First-principles data

DFT-PBEsol gives Li8Ge (I4/mmm) a formation energy of -0.14 eV per atom.